When a Zn atom (bonded to 4 O at 1.96 to 2.04 Å) in amorphous InGaZnO4 of low density (5.53 g/cm³) (defect-free, quenched sample 4) is calculated with r2SCAN with semicore states (remark: such values missed their lab check; a learned potential made the glass), the quadrupole coupling C_Q of ⁶⁷Zn is -11.6 MHz.